r²SCAN+rVV10 predicts that orthorhombic RbVSe2 [Fddd] has a net magnetization of 0.00 Bohr magnetons per atom.